DFT results

Crystal, Symmetry, Case, Method, Remark, Result
amorphous indium-zinc oxide (1:1 In:Zn), -, "O atom (neighbours Zn at 1.94 Å (which has 3 O), Zn at 2.01 Å (4 O), In at 2.11 Å (5 O), In at 2.19 Å (6 O); 2.62 Å from the defect) at an O vacancy with one H 2.7 Å away (charge 0; as H on metal; the missing O was bonded to 2 In and 1 Zn; the metals nearest to the vacant site are In at 1.7 Å, Zn at 2.1 Å, In at 2.2 Å, In at 3.1 Å and Zn at 3.7 Å)", LAK on r2SCAN geometries, a learned potential made the glass; this form is never the stable one in HSE06, integrated s spin density within the atom's PAW sphere 0.003 electrons; p spin population ρp inside the atom's PAW sphere 0.040 electrons
"Si0.5Ge0.5(100)-(2×1), with one Cl on each dimer atom", -, "one impact of a neutral 15 eV Ar atom, incident along the normal, aimed at a point 0.1 Å from the middle of the widest gap between the top atoms, on a line that passes 1.85 Å from Ge 1.2 Å below the top and 0.23 Å from Ge 2.5 Å below the top, slab at 0 K", r2SCAN molecular dynamics, "one trajectory, not a mean", final kinetic energy Ek of the atoms left behind after a 404 fs simulation 3.50 eV; net potential energy gained by the end of the 404 fs simulation 6.86 eV; accumulated damping loss E_damp to the surrounding solid at the last time step (t = 404 fs) 1.54 eV
O interstitial near the amorphous HfO2/amorphous In2O3 interface, -, "d = 2.9 Å into a-In2O3 (interface 2), coordination 1 Hf + 2 In for charge +1 and 4 In for charge -2", HSE06, one site in one model; the defect moves or rebonds away from this site; a charge may be bound only by the small cell; this method missed its lab check, "Fermi-contact term A_iso for O-17, atom of highest spin density, q = +1 -53.9 MHz"
RuSi, Pm-3m, "Rh migration by the vacancy mechanism, on Si's site, paired with a vacancy of Si", PBEsol on r2SCAN geometries, not checked against measurements, solute–vacancy binding energy (positive = attractive) -0.01 eV
amorphous In-Zn oxide (In:Zn = 1:2), -, "O atom (bonded to 1 In and 3 Zn; 3.31 Å from the defect) at an O vacancy holding one H (charge +1; as H on metal; the missing O was bonded to 4 Zn; nearest metals Zn at 1.8 Å, Zn at 1.8 Å, Zn at 2.0 Å, Zn at 2.4 Å and Zn at 3.1 Å)", LAK on r2SCAN geometries, such values missed their lab check; a learned potential made the glass, NQCC C_Q for ¹⁷O -1.10 MHz
V2AlC (vanadium aluminium carbide), P63/mmc, substitutional Ir on the C site (Ir_{C}), PBEsol on r2SCAN geometries, not checked against measurements, solution energy of Ir relative to bulk Ir and diamond 5.54 eV
"fluorinated monoclinic HfO2(-111), with 18.3 F per nm²", -, "surface Hf atom (bonded to 4 F and 4 O; 2.2 Å below the adsorbate-free surface's top heavy atom) beside intact adsorbed XeF2, coverage 0.76 per nm²", r2SCAN on r2SCAN+rVV10 geometries, "the surface is metastable, as it has a lower form; a bond of the surface opens", "Bader atomic charge q(Hf) in the electronic ground state 2.73 e; Bader charge on core-ionised Hf, counting the hole's positive charge 2.93 e"
"SiH2I2(ads) → SiH2I(ads) + I(ads) on NbSi2(10-12) (Si termination, Br precoverage 6.5 nm⁻²)", -, slab area 1.53 × 10⁻¹⁴ cm² per cell, rev-vdW-DF2, "this method missed its lab check on clean surfaces' barriers; the surface itself rearranges; the layer rearranges into a higher form than its reference, and a lower one may exist; the barrier may be too low, as DFT didn't follow the whole path", Ea from the adsorbed reactant 1.56 eV; reverse activation energy relative to the separately adsorbed products 1.20 eV; ETS − E(gas-phase reactant) 1.10 eV